Calculated properties

wurtzite GaN, P–Ca defect pair (PN–CaGa), charge +1, atom: P with 1 N at 1.82 Å, 3 Ga at 2.16 to 2.28 Å and 1 Ca at 2.64 Å, part of the defect
functional: HSE06 ΔSCF on r2SCAN geometries
remark: such values missed their lab check, which had only other elements
core-level P 2p binding-energy shift (relative to P on Ga's site at charge +2): -4.25 eV

cubic InP [F-43m], Sn–Cd defect pair (SnIn–CdIn), charge 0, atom: P with 1 Sn at 2.50 Å, 2 In at 2.57 Å and 1 Cd at 2.58 Å, 2.5 Å from the defect
functional: HSE06 ΔSCF on r2SCAN geometries
remark: such values missed their lab check, which had only other elements; one k-point can split like atoms by about 0.3 eV
core-level P 2p binding-energy shift (relative to the perfect crystal): 0.12 eV

zinc-blende GaP [F-43m], Sc substituting for Ga (ScGa), charge 0, atom: P with 3 Ga at 2.35 Å and 1 Sc at 2.51 Å, 2.5 Å from the defect
functional: HSE06 ΔSCF on r2SCAN geometries
remark: such values missed their lab check, which had only other elements; one k-point can split like atoms by about 0.3 eV
core-level P 2p binding-energy shift (relative to the perfect crystal): -0.40 eV

diamond-cubic Ge [Fd-3m], P–Ga defect pair (PGe–GaGe), at the measured lattice, charge 0, atom: P with 3 Ge at 2.40 Å and 1 Ga at 2.41 Å, part of the defect
functional: PBEsol ΔSCF on r2SCAN geometries
remark: such values missed their lab check, which had only other elements; one k-point can split like atoms by about 0.3 eV; less sure, as charge may have moved towards the hole
core-level P 2p binding-energy shift (relative to P on Ge's site at charge +1): -0.43 eV